Calculated properties

## Cs4RuO4 (I4/m)
BEEF-vdW results
remark: not the ground state
largest spin moment on one atom: 1.302 μB

## HfCoPtIn (R3m), substitutional Ge impurity at the In site, on 1 of 8 sublattice sites
optPBE-vdW results
remark: doubtful: it includes the strain energy of another functional's geometry
substitution energy: 0.27 eV

## orthorhombic CuGeO3 (Pmma), Zn substituting for Ge, 1 in 8
rVV10 results
remark: not the ground state
net spin moment of the cell: 6 μB
largest spin moment on one atom: 0.593 μB

## Sc₉Al₃O₂ (P3̄m1)
DFT (PBEsol) results
density of states within about 0.4 eV of the Fermi level: 0.844 states/eV per atom
shear modulus (Hill average): 57.30 GPa
Young's modulus (Hill average): 142.4 GPa
elastic constant C11: 175.0 GPa
elastic constant C12: 53.17 GPa
elastic constant C13: 49.08 GPa

## HfAu5 (Cmmm)
OFR2 results
density of states within about 0.2 eV of the Fermi level: 0.439 states/eV per atom

## MoCo8 (I4/mmm)
EAM (force field) results
remark: doubtful: it relaxed to a cell whose proportions differ from the given one's by over 8%
lowest optical phonon at the zone centre (negative if imaginary): 122.4 cm⁻¹

## Ti₄NiGaN₂ (P6̄m2), (112̄0) surface plane, 5.9-Å-thick slab
r2SCAN meta-GGA results
work function: 3.22 eV

## ZrSnS₂Se₂ (Cc), substitutional Sb impurity at the Sn site, on 1 of 4 sublattice sites
r2SCAN meta-GGA results
substitution energy: 0.59 eV

## Hf2Ni4ZnIn (P-3m1), (10-10) surface, 10.8 Å film
HSE06 hybrid DFT results
calculated band gap: 0.00 eV

## 15R-ZnS, substitutional Sb impurity at the S site (site 4 of 5), 6.67% Sb doping
DFT (PBEsol) results
remark: doubtful: the moment doesn't fit the electron count, so bands are partly filled on this k-mesh
net spin moment of the cell: 0.750 μB
largest spin moment on one atom: 0.168 μB

## MgCd₂S₂Te (P3m1)
DFT-LDA results
remark: doubtful: it includes the strain energy of another functional's geometry
formation energy: -0.76 eV/atom

## BaPtAs₂O₈ (P3̄)
r2SCAN meta-GGA results
lattice constant a: 4.952 Å
lattice constant c: 7.946 Å

## ordered WS₀.₅Te₁.₅ (Pmn2₁), neutral W vacancy (next to 3 S and 3 Te), 24 atoms per supercell, pure elements as reference
rVV10 results
formation energy: 2.82 eV

## Si₈CGe₇ (Pm), substitutional Al impurity at the Si site (site 3 of 8), on 1 of 16 sublattice sites
DFT (PBEsol) results
density of states within about 0.4 eV of the Fermi level: 0.154 states/eV per atom

## ordered Cs₁.₅Rb₀.₂₅K₀.₂₅AuP (Cm)
LAK results
mean electron effective mass: 0.45 m_e

## ordered Hf₁.₅Zr₀.₅Rh (P4mm), substitutional Ti impurity at the Hf site (next to 5 Hf, 4 Rh and 4 Zr), on 1 of 12 sublattice sites
HSE06 hybrid DFT results
substitution energy: 0.16 eV

## MgAg₃Ga₃, (101̄1)-oriented film, thickness t ≈ 13 Å (ordered-cell indices), Zn substitution at the outermost Ag sites
WC results
work function: 4.05 eV

## CaMg₂Cu₂ (C2/m), neutral B interstitial, 45 atoms per supercell, pure elements as reference
r2SCAN meta-GGA results
formation energy: 1.32 eV

## Y₂GaSnGe (P2₁/m), substitutional Li impurity at the Ga site, on 1 of 6 sublattice sites
HSE06 hybrid DFT results
substitution energy: 0.84 eV

## ordered In₀.₈Ga₀.₂As₀.₆Sb₀.₄ (Cm), (010) surface plane, 6.6-Å-thick slab
SOGGA results
ionization energy: 4.75 eV

## Be₂Zn₅S₄Se₃ (R3m), substitutional Sb impurity at the Se site (site 1 of 3), on 1 of 9 sublattice sites
DFT (PBEsol) results
substitution energy: 2.75 eV

## BaSrIrGa (R3m)
r2SCAN+SOC results
density of states within about 0.2 eV of the Fermi level: 0.707 states/eV per atom
mean Fermi velocity: 2.647 10⁵ m/s

## RuCoGaGe (F4̄3m), (110) surface plane, 8.3-Å-thick slab
HSE06 hybrid DFT results
remark: doubtful: it includes the strain energy of another functional's geometry
surface energy: 1.33 J/m2

## SrMnNiGe₂ (I4̄m2), (100) surface plane, 6.2-Å-thick slab
DFT (PBEsol) results
calculated band gap: 0.00 eV